{"compound": "Cu₂Ti₅S₁₀", "space_group": "P1̄, No. 2", "method": "r2SCAN meta-GGA", "formation enthalpy [eV per atom]": -1.34}